{"formula": "RuAl(110) on BaF2(110) (fluorite structure)", "xc": "r²SCAN+rVV10", "remark": "this method failed a lab check: a work of adhesion's change between two substrates", "work of separation [J/m²]": 0.48, "work of adhesion (at most twice the metal's surface energy) [J/m²]": 0.48, "contact angle [degrees]": 145}
{"formula": "Sb(0001) on GeO2(0001) (quartz structure)", "xc": "r²SCAN+rVV10", "remark": "this method failed a lab check: a work of adhesion's change between two substrates", "work of separation [J/m²]": 0.23, "work of adhesion (at most twice the metal's surface energy) [J/m²]": 0.23, "contact angle [degrees]": 105}
{"formula": "tetragonal AlGaAs2(100) [zincblende (110)]/tetragonal InGaP2(112) [zincblende (110)] stack, fit 3", "xc": "r²SCAN+rVV10", "work of separation [J/m²]": 1.97, "shortest distance across [Å]": 2.36, "interface dipole [eV]": -0.02}
{"formula": "hexagonal MoN(10-10)/tetragonal Ba2ZrO4(001) stack", "xc": "r²SCAN+rVV10", "remark": "this method failed a lab check: work of separation", "work of separation [J/m²]": 1.05}
{"formula": "orthorhombic Y4C5(010)/monoclinic ZrSe3(001) stack", "xc": "r²SCAN+rVV10", "remark": "this method failed a lab check: work of separation", "work of separation [J/m²]": 1.90}
{"formula": "orthorhombic MoO3(100)/orthorhombic GeSe(001) stack", "xc": "r²SCAN+rVV10", "work of separation [J/m²]": 0.34, "shortest distance across [Å]": 2.81, "interface dipole [eV]": 1.99}
{"formula": "RuAl(110) on TaB(111) (CrB structure)", "xc": "r²SCAN+rVV10", "work of separation [J/m²]": 4.50, "work of adhesion (at most twice the metal's surface energy) [J/m²]": 4.50, "contact angle [degrees]": 48, "spacing [Å]": 1.79}
{"formula": "P6/mmm NbAu2(11-20) on P-6m2 ZrTe(10-10)", "xc": "r²SCAN+rVV10", "work of separation [J/m²]": 1.54, "shortest distance across [Å]": 2.76, "contact potential [eV]": 0.51}
{"formula": "cubic GeTe(100)/cubic MgRh2O4(100) stack", "xc": "r²SCAN+rVV10", "work of separation [J/m²]": 1.89, "shortest distance across [Å]": 1.79, "interface dipole [eV]": -0.83}
{"formula": "P-62m TaN(10-10) on Cm InGa3N4(010) [wurtzite (11-20)]", "xc": "r²SCAN+rVV10", "remark": "this method failed a lab check: work of separation", "work of separation [J/m²]": 2.77}
{"formula": "R-3m PtCoO2(01-12) on F-43m GaN(110)", "xc": "r²SCAN+rVV10", "remark": "this method failed a lab check: work of separation", "work of separation [J/m²]": 1.75}
{"formula": "SiC(110) [F-43m]/perovskite YScO3(100) stack", "xc": "r²SCAN+rVV10", "work of separation [J/m²]": 2.97, "shortest distance across [Å]": 1.69, "interface dipole [eV]": 2.54}